amorphous InGaZnO4 with 6.9 OH per nm², band of the rock of CH3 bonded to C (the 2nd highest in wavenumber of 3 such; 2 modes per cell) at the reacting site before the step O-SiH2(NHtBu)* + H2O → O-SiH2(OH)* + tBuNH2 (earlier: SiH2(NHtBu)2 binds at O-H and loses NHtBu as tBuNH2), 1.2 nm² cell
functional: r2SCAN+rVV10
remark: such values missed their lab check in r2SCAN+rVV10; one small patch, and a learned potential made the glass
ν̃_harm of the band's lowest-wavenumber component: 1047 1/cm
harmonic wavenumber of the highest mode in the band: 1059 1/cm

pristine Ru(0001), band of the antisymmetric deformation of CH3 bonded to Si (mixed with the antisymmetric deformation of CH3 bonded to Ru and Si; 2 modes per cell) at the reacting site after the step SiHMe3 → SiMe3* + H*, 1.0 nm² supercell
functional: r2SCAN+rVV10
remark: such values missed their lab check in r2SCAN+rVV10; the product may have lower forms
ν̃_harm of the band's lowest-wavenumber component: 1435 1/cm
harmonic wavenumber of the highest mode in the band: 1442 1/cm

GaN(101̄0) with all Ga on-top sites singly occupied by NH₂ and all N on-top sites by H, band of the symmetric N-H stretch of weakly hydrogen-bonded NH2 bonded to Ga (4 modes per cell) at the reacting site before the step N-H* + HfCl4 → N-HfCl3* + HCl, 1.0 nm² supercell
functional: r2SCAN+rVV10
ν̃_harm of the band's lowest-wavenumber component: 3392 1/cm
harmonic wavenumber of the highest mode in the band: 3405 1/cm

amorphous SiO₂ surface with 4.1 OH groups per nm², band of the antisymmetric C-H stretch of CH3 bonded to C (2 modes per cell) at the reacting site after the step O-H* + SiMe3(OEt) → O-SiMe2(OEt)* + CH4, 1.5 nm² supercell
functional: r2SCAN+rVV10
remark: such values missed their lab check in r2SCAN+rVV10; one small patch, and a learned potential made the glass; the product may have lower forms
ν̃_harm of the band's lowest-wavenumber component: 3104 1/cm
harmonic wavenumber of the highest mode in the band: 3118 1/cm
harmonic vibrational frequency for an electric field normal to the surface: 3116 1/cm
harmonic vibrational frequency (E ∥ surface): 3106 1/cm

otherwise hydrogen-covered silicon (110) face, band of the bend of SiH bonded to three Si (4 modes per cell) beside the reacting site before the step PH3(g) → PH2* + H* (at two bonded surface atoms (bare Si and bare Si)), 1.3 nm² supercell
functional: r2SCAN+rVV10
ν̃_harm of the band's lowest-wavenumber component: 617 1/cm
harmonic wavenumber of the highest mode in the band: 636 1/cm

hydroxylated monoclinic HfO₂(1̄11) with terminal and bridging OH densities of 2.3 and 2.3 nm⁻² respectively, band of the bend of OH bonded to two Hf (the higher in wavenumber of 2 such; 2 modes per cell) at the reacting site before the step O-H* + MoF6 → O-MoF5* + HF, 1.3 nm² supercell
functional: r2SCAN+rVV10
remark: such values missed their lab check in r2SCAN+rVV10; other bonds also changed, which the equation doesn't show
ν̃_harm of the band's lowest-wavenumber component: 1079 1/cm
harmonic wavenumber of the highest mode in the band: 1088 1/cm

β-Si₃N₄(0001) covered with NH₂ (6.0 nm⁻²) and NH (6.0 nm⁻²), band of the Si-N stretch of NH2 bonded to Hf and Si (the lower in wavenumber of 2 such; 2 modes per cell) at the reacting site before the step N-HfCl2(NH2)* + NH3 → N-HfCl(NH2)2* + HCl (earlier: HfCl4 binds at N-H and loses Cl as HCl, then NH3 replaces the grafted group's Cl with NH2, releasing HCl), 1.5 nm² supercell
functional: r2SCAN+rVV10
remark: such values missed their lab check in r2SCAN+rVV10; less sure, as it couples to atoms that were held
ν̃_harm of the band's lowest-wavenumber component: 764 1/cm
harmonic wavenumber of the highest mode in the band: 795 1/cm

fluorinated wurtzite ZnO(10-10), with 11.9 F per nm², band of the antisymmetric Zn-F stretch of F bonded to two Zn (mixed with the antisymmetric Zn-O stretch of O bonded to four Zn; antisymmetric Zn-F stretch of F bonded to three Zn; 9 modes per cell), 1.3 nm² supercell
functional: r2SCAN+rVV10
remark: such values missed their lab check in r2SCAN+rVV10
ν̃_harm of the band's lowest-wavenumber component: 400 1/cm
harmonic wavenumber of the highest mode in the band: 489 1/cm

pristine Ir(111), band of the rock of CH3 bonded to C (mixed with the twist of CH2 bonded to C and Ir; twist of CH2 bonded to C and Zn; the highest in wavenumber of 3 such; 2 modes per cell) at the reacting site before the step ZnEt* → Zn* + Et* (earlier: ZnEt2 dissociates at its bond to Et), 1.0 nm² supercell
functional: r2SCAN+rVV10
remark: such values missed their lab check in r2SCAN+rVV10; noisy force constants
ν̃_harm of the band's lowest-wavenumber component: 1228 1/cm
harmonic wavenumber of the highest mode in the band: 1236 1/cm

hydroxylated α-Al₂O₃(0001) surface with 15.3 bridging OH groups per nm², band of the bend of OH bonded to two Al (mixed with the bend of OH bonded to two Al and Ti; the 3rd highest in wavenumber of 3 such; 2 modes per cell) at the reacting site after the step O-SiMe3* + TiCl4 → O-TiCl3* + SiMe3Cl (earlier: SiMe3(NMe2) binds at O-H and loses NMe2 as HNMe2), 1.4 nm² supercell
functional: r2SCAN+rVV10
remark: such values missed their lab check in r2SCAN+rVV10; the product may have lower forms; less sure, as it couples to atoms that were held
ν̃_harm of the band's lowest-wavenumber component: 815 1/cm
harmonic wavenumber of the highest mode in the band: 824 1/cm